{"compound": "BaMg2Mo3O12", "space_group": "R-3c", "method": "r2SCAN+U", "energy above competing phases [meV/atom]": 31}
{"compound": "Sc2Be3Ga", "space_group": "R-3m", "method": "DFT-r2SCAN", "formation energy [eV per atom]": -0.2}
{"compound": "Gd2Pt12B5", "space_group": "Cm", "method": "DFT-r2SCAN", "volume [Å³ per atom]": 15}
{"compound": "Cs2LiPdCl6", "space_group": "P4/mmm", "method": "r2SCAN+rVV10", "density [g/cm³]": 3.81, "energy above competing phases [meV/atom]": 16, "cohesive energy [eV/atom]": 3.25}